cubic copper oxide (Cu2O) (Pn-3m), H interstitial (H_i), at the lowest point of the migration energy curve / r2SCAN (remark: not checked against measurements) / relaxation volume (charge +1, Fermi level at the valence band top): 0.9 Å³ / relaxation volume (charge +1, Fermi level at the conduction band bottom): 3.9 Å³
hexagonal Al-W compound Al5W (P6322), W antisite on the Al site (WAl), Al site, Wyckoff position 6g / r2SCAN / relaxation volume (216-site supercell): 1.6 Å³ / distance from the defect atom to the nearest W atom: 2.63 Å / displacement of the W defect atom from the center of its site: 0.22 Å
khatyrkite (CuAl2), Al monovacancy (VAl) / PBEsol (remark: not checked against measurements) / relaxation volume: -4.6 Å³ / slope of the formation energy with tensile biaxial strain in the (001) plane: 8 meV/% / slope of the formation energy with tensile strain under uniaxial stress along [100]: 3 meV/%
HfZrO4 (Pc), interstitial Cr, an ordered alloy, in the lowest form on its migration path / r2SCAN (remark: a rival form or path lies close; not checked against measurements) / relaxation volume (charge 0): 11.4 Å³